Computed values

formula	system	theory	remark	electron-impact ionization rate coefficient (Maxwellian electrons, kT = 2 eV) [m³/s]	electron-impact ionization rate coefficient (Maxwellian electrons, kT = 3 eV) [m³/s]	electron-impact ionization rate coefficient (Maxwellian electrons, kT = 5 eV) [m³/s]	electron-impact ionization rate coefficient (Maxwellian electrons, kT = 10 eV) [m³/s]
gaseous CCl2Br	name: bromodichloromethyl radical	binary-encounter-Bethe (BEB) theory on Hartree-Fock orbitals with an ωB97M-V threshold	not checked against measurements	3.1e-16	2.4e-15	1.5e-14	8.1e-14